Calculated properties

Within r2SCAN, an O atom (bonded to 2 Ga and 1 Zn at 1.85 to 1.96 Å) in InGaZnO4 with an amorphous structure (defect-free, quenched sample 5) (remark: such values missed their lab check; a learned potential made the glass) is found to have a quadrupole coupling C_Q of ¹⁷O of 5.91 MHz and a field-gradient asymmetry η of 0.65.